Simulation summary

According to r2SCAN0, a neutral lithium monovacancy (site 6 of 6) in B₄CuLi₆O₁₀ (P1) (42-atom simulation cell) (remark: doubtful) has a theoretical largest spacing between adjacent energy levels near the Fermi level of 3.278 eV.
At the DFT-PBEsol level, the (101) surface of Sc3Au2Cu (P4/mmm) (9.4 Å film) shows an electronic density of states near the Fermi level (within about 0.2 eV) of 0.902 states/eV per atom.
At the DFT-HSE06 level, an In substitutional on Mn ($\mathrm{In_{Mn}}$) in a sheet of HMnCl$_3$ (1 in every 6 substituted) (remark: not the ground state; doubtful) shows an electron affinity (EA) of 4.7 eV.
At the LDA (VWN) level, CsCl-type CaPd (Pm$\bar{3}$m) shows an electronic density of states near the Fermi level (within about 0.2 eV) of 0.397 states/eV per atom.
At the r2SCAN+rVV10 level, a Ga substitutional on Ge ($\mathrm{Ga_{Ge}}$) (site 1 of 8) in Y$_4$FeGe$_8$ (Pmm2) (1 in every 16 substituted) (remark: doubtful: it includes the strain energy of another functional's geometry) shows a substitutional energy of 0.1 eV.
At the DFT-PBEsol level, La3RuTe (C2/m) shows a lowest Γ-point phonon frequency excluding acoustic modes (imaginary reported as negative) of 43.27 cm^-1.
According to DFT-r2SCAN, a (0 1 0)-oriented surface of SrLaAgSTe$_2$ (Cmcm) (14.4 Å thick layer) has a valence band maximum below the vacuum level of 4.0 eV.
According to r2SCAN+rVV10, a (0 0 1)-oriented surface of CrCuAl (P4/nmm) (8.4 Å thick layer) has an electronic density of states near the Fermi level (within about 0.2 eV) of 0.545 states/eV per atom.